Simulation summary

substitutional Ru on the Al site at the 52.2° Σ75 (3 -4 0)/(2 -11 10) asymmetric grain boundary in CsCl-type RuAl, lowest arrangement found, 3.0 antisite atoms per nm² by DFT-r2SCAN (remark: not checked against measurements) => average ΔE_seg per antisite with respect to substitution in bulk RuAl (negative values favor segregation) -0.44 eV